First-principles data

When an Al atom (bonded to 4 O at 1.74 to 1.79 Å; 3.6 Å into the amorphous Al2O3 from the electrode's outer plane) in a stack of TaN(001)/a-Al₂O₃/TaN(001) stack with 4.8 extra O atoms per nm² is calculated with LAK ΔSCF on r2SCAN geometries (remark: atoms' shifts narrowly missed their lab check; one small model of the interface; the stack has a lower, rebuilt form; the shift's zero is unsure by a few tenths of an eV; the frozen core made Al's shifts 12% off in test molecules), the core-level Al 2p binding-energy shift (relative to the mean line 3 to 5.5 Å from the metal in the amorphous Al2O3) is -0.54 eV.

We ran DFT (r2SCAN) on O vacancy in amorphous In–Ga–Zn–O with a cation ratio In:Ga:Zn of 1:1:4 (avg. over O positions bonded to 4 Zn) (remark: a learned potential made the glass; not checked against measurements) and found that its energy relative to the average O site (charge +2) is -0.01 eV.

When the aqueous cleavage of the Ge-S bond of Ge(OH)3-SGeH3 (a cluster model of sulfur-passivated germanium) by HF with H3O⁺ (associative reaction path, 1 M etchant as a preformed complex, 3 added explicit waters) is calculated with PBE0-D3(BJ)/SMD//B3LYP-D4 (remark: this method missed its lab check), the Gibbs energy barrier at 25 °C (largest rise from the reactants or any minimum reached first) is 66.4 kJ/mol and the log10 of the Eyring rate per bond in s⁻¹ (25 °C, 1 mol/L of preassociated etchant) is 1.2.

We ran DFT (r2SCAN) on wurtzite Al0.67Sc0.33N with Y on 4.17% of the cation sites (stress-free, one quasi-random Al30Sc16Y2N48 cell) (remark: the same calculation in r2SCAN+rVV10 missed its lab check) and found that its electromechanical coupling kt² is 20.8 %.

When a Si atom occupying a N lattice site (Si_N) in zinc-blende boron nitride (+2 charge state with 3 unpaired e⁻, excluding scattering by free carriers) is calculated with r2SCAN + T-matrix and Boltzmann transport (remark: this method missed its lab check on dopants that give free carriers; the defect's scattering is probably a little low; leaves out scattering by the defect's spin or reorientation), the lattice thermal conductivity at 300 K (1e17 defects/cm³) is 812 W/(m K), the lattice thermal conductivity at 300 K (1e18 defects/cm³) is 793 W/(m K), the lattice thermal conductivity at 300 K (1e19 defects/cm³) is 683 W/(m K), the lattice thermal conductivity at 300 K (1e20 defects/cm³) is 405 W/(m K) and the lattice thermal conductivity at 300 K (1e21 defects/cm³) is 170 W/(m K).

We ran r2SCAN+rVV10 on the ligand transfer O* + NbCl5 → O-NbCl4* + Cl*, which hands Cl to a top Hf atom (originally bonded to 5 O) on adsorbate-free amorphous HfO₂ (A = 1.19 nm² per surface cell) (remark: one patch of a glass that a learned potential made) and found that its zero-point correction to the adsorption energy before reaction is 0.04 eV and its zero-point correction to the reaction energy (from the separated reactants to the product) is 0.03 eV.

When the Al/Ni-terminated (110) face of NiAl with one molybdenum atom substituted at a top-layer aluminum site is calculated with rev-vdW-DF2, the height of Mo above the clean surface's top atoms is 0.00 Å, the displacement of Mo from the lattice site is 0.00 Å, the distance from Mo to the nearest Ni is 2.50 Å, the distance from Mo to the nearest Al is 2.85 Å, the Bader charge of Mo is 0.37 e and the largest displacement of a host atom is 0.07 Å.

When Mo at an interstitial site (Moᵢ) in tetragonal perovskite lead titanate (chemical potentials referenced to the elemental phases) is calculated with rev-vdW-DF2 with HSE06 band edges (remark: a lower state may be missing; an unsure finite-size correction; not checked against measurements), the formation energy with Fermi level in mid gap is 2.79 eV and the most stable charge with Fermi level in mid gap is 4 e.

When a Si dangling bond (backed by three N) with added S near the interface of SiO2 on Si3N4 (depth in a-Si₃N₄ = 2.0 Å, relative to interface 1) is calculated with DFT (r2SCAN) (remark: one site in one model; shallow levels aren't counted; a lower structure may be missing; the passivant also bonds to other atoms), the stable charge with the Fermi level at the VBM of amorphous Si3N4 is 1 e and the stable charge with the Fermi level at the CBM of amorphous Si3N4 is -1 e.

When dissociative electron ionisation of an isolated RuCl₂(CO)₃ molecule giving neutral RuCl(CO)₃, Cl⁺ and 2 outgoing electrons is calculated with ωB97M-V//ωB97X-D3(BJ) (remark: not checked against measurements), the thermochemical threshold energy at 0 K is 15.87 eV.

We ran DFT (r2SCAN) on an extra K atom in hydrogenated amorphous silicon nitride (SiN:H) with 20% H (charge 0, mean over cells) (remark: the glass is a bond-switching model; charge or spin leaves the guest in some cells) and found that its Bader charge of K (at the transition state of migration) is 0.80 e, its net spin moment (at the transition state of migration) is 1 μB, its distance from K to its nearest atom (at the transition state of migration) is 2.24 Å and its strain energy of the glass (at the transition state of migration) is 2.86 eV.

We ran scalar-relativistic r2SCAN on a free pair of neutral helium and tantalum atoms (pair potential normalized to the Coulomb repulsion of the bare nuclei, lowest electronic state obtained) (remark: not checked against measurements) and found that its screening function (0.1 Å apart) is 0.431, its screening function (0.125 Å apart) is 0.368, its screening function (0.15 Å apart) is 0.317, its screening function (0.2 Å apart) is 0.234, its screening function (0.25 Å apart) is 0.177 and its screening function (0.3 Å apart) is 0.138.

We ran optB88-vdW//r2SCAN+rVV10 on (1,3-cyclohexadiene)(p-cymene)ruthenium adsorbed on a full inhibitor layer of acetic acid (bound by AcOH → C2H3O2* + ½ H2; 7.6 per nm²) on bare Ru(0001) (1.57 nm² cell) (remark: not checked against measurements) and found that its molecular adsorption energy (negative if bound) is -0.74 eV.

We ran RPBE//rev-vdW-DF2 on cyclo[CCHCHCH(O)CHCH]_ads → cyclo[CCCHCH(O)CHCH]_ads + H_ads at the molybdenum (110) surface (remark: not checked against measurements) and found that its reaction energy (each species adsorbed separately) is -0.58 eV.

We ran ωB97M-V//ωB97X-D3(BJ) on the polar dissociation of an isolated PO₂H molecule to PO₂⁻ and H⁺ by electron impact (remark: not checked against measurements) and found that its thermochemical threshold energy at 0 K is 13.44 eV.

We ran RPBE on a 3-atom Al cluster on TiN(111), with a full layer of NH in the places of the next N (lowest form found, unreacted with the surface) (remark: the same calculation in r2SCAN+rVV10 missed its lab check; an idealized termination) and found that its binding energy per atom against isolated adatoms (positive if bound) is -0.20 eV, its energy to detach one atom as an isolated adatom is -0.33 eV, its energy per atom relative to the bulk metal is 0.52 eV and its binding energy per atom against free atoms (positive if bound) is 2.64 eV.

We ran r2SCAN+rVV10 on single Re atom on free-standing monolayer 1H-WSe₂ with a single W vacancy (at the site where it settles coming from above) (remark: this method missed its lab check) and found that its height above the sheet's mid-plane is 0.00 Å.

When the etch step (*N)3Si(NH2) + HF(g) + H2O(g) → (*N)2SiF(NH2) + *NH + H2O(g) (HF breaking the Si-N back bond, with H2O as the proton's relay) on amorphous Si3N4 with 4.3 NH2 and 4.3 NH per nm² (at the Si that starts bonded to N at 1.73, N at 1.73, N at 1.79 and N at 1.79 Å, whose 1.79 Å bond breaks, 1.16 nm² cell) is calculated with HSE06-D3(BJ)//r2SCAN+rVV10 (remark: r2SCAN+rVV10 missed its lab check on barriers; a higher saddle may lie on the way; a lower path may exist; its edge-sharing tetrahedra may be unusually reactive; one patch of a glass that a learned potential made; one site of one small amorphous model; the surface is metastable, as it has a lower form), the activation barrier (from the adsorbed state) is 1.34 eV, the transition-state energy (relative to the separated reactants) is -0.35 eV and the reverse barrier (from the adsorbed products) is 0.66 eV.

We ran DFT (r2SCAN) on monoclinic (P21/c) Hf0.5Zr0.5O2 with Al on 6.25% of the cation sites and compensating vacancies on 1.56% of the O sites (clamped to the polar phase's (111) plane at -2% biaxial strain, in its own lowest orientation, one quasi-random Hf15Zr15Al2O63 cell) (remark: not checked against measurements; the monoclinic phase is strongly distorted) and found that its shortest edge of the pseudocubic cell is 5.037 Å, its middle edge of the pseudocubic cell is 5.163 Å and its longest edge of the pseudocubic cell is 5.340 Å.

We ran DFT (r2SCAN) on an O atom (neighbours Ga at 1.90 Å (which has 5 O), Ga at 1.91 Å (5 O), In at 2.16 Å (6 O), In at 2.26 Å (6 O)) in amorphous InGaZnO₄ (a-InGaZnO₄) (quenched structure 8, no defects) (remark: not checked against measurements; a learned potential made the glass) and found that its initial-state O 1s binding-energy shift (relative to its element's mean in the defect-free film) is -0.02 eV.

We ran DFT (r2SCAN) on a Ga atom (neighbours O at 1.80, 1.88 and 1.88 Å; nearest metal Ga at 2.67 Å; 1.84 Å from the defect) with the most spin in its sphere at an O vacancy holding one H (charge 0; as H on metal; the missing O was bonded to 3 Ga; nearest metals Ga at 1.5 Å, Ga at 1.8 Å, Ga at 2.1 Å, Ga at 3.2 Å and Ga at 3.7 Å) in amorphous gallium-zinc oxide (5:1 Ga:Zn) (remark: not checked against measurements; a learned potential made the glass; this method's Ga and In couplings were 30 to 70% too small in two measured radicals; the isotropic part lacks core polarization; this form is never the stable one in HSE06) and found that its isotropic ⁶⁹Ga hyperfine coupling is 1605 MHz, its principal ⁶⁹Ga hyperfine value (smallest in size) is 1533 MHz, its principal ⁶⁹Ga hyperfine value (middle in size) is 1535 MHz and its principal ⁶⁹Ga hyperfine value (largest in size) is 1746 MHz.

We ran r2SCAN+rVV10 on polar o-ZrO₂ with 6.25% of the cations replaced by Y and 1.56% of the O sites left vacant as compensation ((001) film, 0% biaxial strain, Zr₃₀Y₂O₆₃ SQS cell, homogeneous polarization switching with polar and spacer layers interchanged) (remark: this method missed its lab check; real films switch at far lower fields) and found that its intrinsic coercive field from the path's steepest slope (forward) is 7.4 MV/cm and its intrinsic coercive field from the path's steepest slope (backward) is 5.4 MV/cm.

When H₂O on Ir(211) is calculated with rev-vdW-DF2, the shortest bond from adsorbate O to surface Ir is 2.25 Å and the O-H bond length within the adsorbate is 0.98 Å.

When the gas-phase reaction GeH3Me → GeH2Me + H is calculated with PBE0-D3(BJ), the Ge-H distance to the leaving ligand in the reactant is 1.530 Å, the total Wiberg-Mayer bond order to the leaving ligand is 0.96, the relaxed force constant of the bond that breaks is 266 N/m, the Bader charge on the leaving ligand in the reactant is -0.36 e and the electronic dissociation energy to unrelaxed fragments is 361 kJ/mol.

We ran HSE06 ΔSCF on r2SCAN geometries on an O atom (neighbours In at 2.08 Å (which has 6 O), In at 2.22 Å (6 O), Zn at 2.25 Å (5 O), In at 2.27 Å (6 O)) in amorphous indium-zinc oxide (5:1 In:Zn) (quenched structure 2, no defects) (remark: not checked against measurements; a learned potential made the glass) and found that its core-level O 1s binding-energy shift (relative to its element's mean in the defect-free film) is -0.41 eV.

When the gas-phase dissociative electron attachment e⁻ + SbCl2(NHMe) → SbCl(NHMe)⁻ + Cl is calculated with PBE0-D3(BJ)//ωB97X-D3(BJ) (remark: not checked against measurements), the thermochemical threshold energy at 0 K is 2.05 eV.

We ran HSE06+rVV10 on r2SCAN+rVV10 geometries on Mo adatom on free-standing O-doped 1H-MoS₂ monolayer (one upper-face S replaced by O) (binding site reached from above, in-plane periodic sheet, 81 atoms per cell excluding the adatom) and found that its highest filled level relative to the vacuum (on the atom's side) is -5.07 eV and its lowest empty level relative to the vacuum (on the atom's side) is -4.13 eV.

We ran DFT (r2SCAN) on V_O + 2 F near the a-SiO₂/a-InGaZnO₄ interface (depth in a-SiO₂ = 0.3 Å, relative to interface 1) (remark: one site in one model; a nearby site is lower; a lower state of another sort isn't counted; includes a wider rearrangement of the stack; not checked against measurements) and found that its binding energy (positive if bound) relative to 2 separate atoms of interstitial F 3.8 Å into the amorphous SiO2 (Fermi level at the VBM of amorphous InGaZnO4) is 3.90 eV.

We ran DFT (PBEsol) on wurtzite-structure AlN containing 16.7 at.% calcium and 16.7 at.% zirconium relative to total cations (fully relaxed Al₃₂Ca₈Zr₈N₄₈ supercell, one special quasi-random structure) (remark: the same calculation in r2SCAN+rVV10 missed its lab check) and found that its optical permittivity perpendicular to c is 5.60 and its optical permittivity along c is 5.81.

We ran r2SCAN+rVV10 on r2SCAN geometries on cleavage through a sheet of Sc on Al sites in the (111) plane of Al in Fm-3m (3.63 Sc per nm² or 1 per 4 primitive cells of the plane, neutral cell, cut between atomic planes 2.30 Å apart) (remark: not checked against measurements) and found that its relaxed work of separation (both faces together) is 2.25 J/m².

We ran DFT (r2SCAN) on an O atom (bonded to 2 In and 2 Zn; 2.66 Å from the defect) at an O vacancy (charge +2; the missing O was bonded to 1 In, 1 Ga and 2 Zn; nearest metals Zn at 2.1 Å, Zn at 2.1 Å, In at 2.4 Å, Ga at 2.6 Å and In at 3.0 Å) in amorphous In-Ga-Zn-O (In:Ga:Zn = 2:1:3) (remark: not checked against measurements; a learned potential made the glass; without the cell's charged background, about 0.2 eV higher per unit of positive charge; with the core hole its sign may differ) and found that its initial-state O 1s binding-energy shift (relative to its element's mean in the defect-free film) is 0.12 eV and its initial-state O 1s binding-energy shift (relative to the same atom without the defect) is 0.34 eV.

When a single Sb adatom on suspended single-layer 1H-MoS₂ in which one vertical S pair is replaced by O is calculated with r2SCAN+rVV10 (remark: this method missed its lab check), the binding energy (at its deepest site, against the free atom, positive if bound) is 0.35 eV, the energy relative to bulk Sb (at its deepest site) is 2.44 eV and the energy relative to an adatom on the pristine sheet (at its deepest site) is -0.07 eV.